Computed values

BaSrF₂Cl₂ (R3̄m); PBE; lattice parameter a 4.374 Å; cell parameter along the c axis 28.89 Å; theoretical density 3.474 g/cc; nearest-neighbor distance averaged over all atoms 2.819 Å